[MS2] ordered NiP₀.₅As₀.₅ in P6̄m2, no. 187, (112̄0) surface plane, 7.0 Å thick film (remark: doubtful: it includes the strain energy of another functional's geometry): surface energy σ = 0.9 J/m^2